Calculated properties

compound  case  method  remark  result
hydroxylated α-cristobalite SiO2(101) (single silanols, 4.9 OH/nm²)  band of the rock of CH3 bonded to Si (mixed with the bend of OH bonded to Si; the highest in wavenumber of 3 such; 4 modes per cell) at the reacting site after the step O-H* + SiMe3(NMe2) → O-SiMe3* + HNMe2, lateral cell size 1.6 nm²  DFT-PBEsol  not checked against measurements; the product may have lower forms  IR band intensity per simulation cell (electric field along the surface normal) 60 km/mol
bare Si(001)-2×1  band of the O-H stretch of OH bonded to Si (one mode per cell) at the reacting site after the step H2O(g) → OH* + H* (at the two atoms of one dimer (bare Si and bare Ge)), lateral cell size 2.4 nm²  DFT-PBEsol  not checked against measurements; the product may have lower forms; rough, from few k-points  sum of the two in-plane components of the infrared intensity per cell 100 km/mol